DFT results

We ran r2SCAN+rVV10 on P42/nmc-phase ZrO$_{2}$ whose cation sites are 6.25% Al and whose O sites are 1.56% vacant, the vacancies compensating the dopant (clamped to the polar phase's (111) plane at -3% biaxial strain, in its own lowest orientation, one quasi-random Zr30Al2O63 cell) (remark: this method missed its lab check; the tetragonal cell is distorted, and is tetragonal only on average; linear only in small fields) and found that its mean static permittivity (at fixed strain) is 36.0, its static permittivity normal to the film (at fixed strain, with its fourfold axis at about 55° to the film's normal) is 42.8, its lowest principal static permittivity (at fixed strain) is 18.9, its middle principal static permittivity (at fixed strain) is 36.3 and its highest principal static permittivity (at fixed strain) is 52.7.

We ran HSE06 hybrid DFT on vacancy-compensated Al-doped Pca2₁ HfO$_{2}$ (Al on 12.5% of cation sites, vacancies on 3.12% of O sites) with the dopants filling adjacent cation planes normal to b in turn (stress-free, Hf28Al4O62 cell) and found that its mean static permittivity (at fixed strain) is 22.6, its static permittivity along the long axis a (at fixed strain) is 20.7, its static permittivity along b (at fixed strain) is 20.4 and its static permittivity along the polar axis c (at fixed strain) is 26.6.